Calculated properties

HfO2 (Pca21), Sc on Hf's site next to interstitial H
functional: r2SCAN
E_b (Sc_Hf^{0} + H_i^{+} -> (Sc_Hf-H_i)^{+}, positive if bound): 0.27 eV
E_b (Sc_Hf^{-} + H_i^{+} -> (Sc_Hf-H_i)^{0}, positive if bound): 0.43 eV
E_b (Sc_Hf^{-} + H_i^{-} -> (Sc_Hf-H_i)^{2-}, positive if bound): -0.01 eV